According to r²SCAN, MgTiNb7Ge4C6 [Pm] (temperature: 900, phases: crystal) has a V_cryst (AIMD, 900 K) of 14.92 Å^3/atom. According to r²SCAN, NaBeB3O6 [C2221, orthorhombic] (temperature: 900, phases: crystal) has a V_cryst (AIMD, 900 K) of 10.78 Å^3/atom.